{"formula": "Mg₃In₆Te₈", "sg": "P-3m1", "xc": "r2SCAN+rVV10", "K_0 [GPa]": 35}
{"formula": "UHf₃C₄", "sg": "Pm-3m", "xc": "r2SCAN", "K_0 [GPa]": 224}
{"formula": "ordered NbSe₁.₅S₁.₅", "sg": "P-1", "xc": "r2SCAN", "K_0 [GPa]": 30}
{"formula": "Ba4CoTa2NbO12", "sg": "R-3m", "xc": "r2SCAN", "K_0 [GPa]": 143}
{"formula": "NaCuNb₂S₄", "sg": "P3m1", "xc": "r2SCAN", "K_0 [GPa]": 98}
{"formula": "Ba2ZnGe2OS6", "sg": "P-421m", "xc": "r2SCAN", "K_0 [GPa]": 46}
{"formula": "CsK2Sc9Te12", "sg": "P-3m1", "xc": "r2SCAN+rVV10", "K_0 [GPa]": 45}
{"formula": "PrScO3", "sg": "Pnma", "xc": "r2SCAN", "K_0 [GPa]": 172}
{"formula": "Gd₈OsTa₇O₃₂", "sg": "C2", "xc": "r2SCAN", "K_0 [GPa]": 156}
{"formula": "Pt₄Sn₅", "sg": "P6₃/mmc", "xc": "r2SCAN", "K_0 [GPa]": 130}
{"formula": "Zr₆Au₃C₄", "sg": "R-3m", "xc": "PBEsol", "K_0 [GPa]": 175}
{"formula": "SrTa₂O₆ (strontium metatantalate)", "sg": "P4₂/mnm", "xc": "r2SCAN", "K_0 [GPa]": 184}
{"formula": "HfTi2C2Bi2", "sg": "R-3m", "xc": "r2SCAN", "K_0 [GPa]": 61}
{"formula": "Ta₃Co₆Ga₂Al", "sg": "Immm", "xc": "r2SCAN", "K_0 [GPa]": 217}
{"formula": "NbO(PO₄) (niobyl phosphate)", "sg": "P4/n", "xc": "r2SCAN", "K_0 [GPa]": 60}
{"formula": "Ru2W3O12", "sg": "Cmm2", "xc": "r2SCAN", "K_0 [GPa]": 191}
{"formula": "WMo₂C₂O₂", "sg": "R-3m", "xc": "r2SCAN", "K_0 [GPa]": 118}
{"formula": "MnFe₃GeAs₃", "sg": "Pm", "xc": "r2SCAN", "K_0 [GPa]": 84}
{"formula": "ThCdAs2", "sg": "P3m1", "xc": "r2SCAN+rVV10", "K_0 [GPa]": 68}
{"formula": "La₃Y₃IrGa₂", "sg": "P-62m", "xc": "PBEsol", "K_0 [GPa]": 61}
{"formula": "ordered MgHf₀.₅Ti₀.₅N₂", "sg": "C2", "xc": "r2SCAN+rVV10", "K_0 [GPa]": 192}
{"formula": "NaMg6GaS8", "sg": "Fm-3m", "xc": "r2SCAN", "K_0 [GPa]": 76}
{"formula": "MoB₆O₁₂", "sg": "R-3", "xc": "r2SCAN+rVV10", "K_0 [GPa]": 65}
{"formula": "CsTh2TeSe2", "sg": "P-3m1", "xc": "r2SCAN", "K_0 [GPa]": 48}